When Ru in place of one Si atom 4.4 Å below the Si-terminated tetragonal WSi2(112) surface (Ru relaxes off the site) is calculated with rev-vdW-DF2, the height of Ru above the clean surface's top atoms is -3.34 Å, the displacement of Ru from the lattice site is 1.06 Å, the distance from Ru to the nearest Si is 2.40 Å, the distance from Ru to the nearest W is 2.49 Å, the Bader charge of Ru is -0.62 e and the largest displacement of a host atom is 0.67 Å.

When the NiSi(010) slab with one Ru atom substituted at the Ni site 1.6 Å below its Ni/Si-terminated surface (lattice parameters b < a < c) is calculated with rev-vdW-DF2, the height of Ru above the clean surface's top atoms is -1.51 Å, the displacement of Ru from the lattice site is 0.14 Å, the distance from Ru to the nearest Si is 2.32 Å, the distance from Ru to the nearest Ni is 2.69 Å, the Bader charge of Ru is -1.05 e and the largest displacement of a host atom is 0.15 Å.